DFT results

| Formula | Symmetry | Method | Remark | Average DOS within approximately ±0.2 eV of the Fermi level [states/eV per atom] | Mean carrier speed at the Fermi energy [10⁵ m/s] | Degree of spin polarisation around E<sub>F</sub> [%] | Maximum spin magnetic moment on a single atom [μB] | experimental value |
|---|---|---|---|---|---|---|---|---|
| PdMn | P4/mmm, #123 | DFT-LDA | not the ground state | 0.691 | 4.395 | -52.62 | 3.637 | PdMn (CuAuI type, P4/mmm): ordered moment 4.4 μB (for Mn, 298 K, neutron diffraction) |